ZnIn2GeN4 (space group I-42m) was studied in B1WC, where its calculated energy band gap equals 1.58 eV.
Within r²SCAN, Ag3Ga2InSe6 (space group #12) (+4.5% uniaxial strain along [100], other dimensions held) is found to have a calculated energy band gap of 0.00 eV.
Within HSE06, a two-dimensional (2D) nanosheet of ClOV (+1.2% biaxial strain in its plane) is found to have a calculated energy band gap of 2.51 eV.
Ru3CuGa4 (space group R-3m) was studied in AM05, where its calculated energy band gap equals 0.00 eV.